{"formula": "an As dangling bond (backed by one As, one Ga and one In) near the interface of Al2O3 on As-terminated In0.5Ga0.5As(001)", "case": "1.4 Å into the In0.5Ga0.5As from interface 2, the lower As-terminated (001) face of In0.5Ga0.5As against Al2O3, total charge +1, reaction: As-H + H in a bond of the channel → bare As + H2", "xc": "HISS", "remark": "one path at one site in one model; the bonds that change differ from those named; an end point may not be fully relaxed; the reactants have a lower arrangement; not checked against measurements", "energy of the initial configuration referenced to the lone neutral dangling bond, a free H2 molecule and a hole at the In0.5Ga0.5As VBM [eV]": -0.72}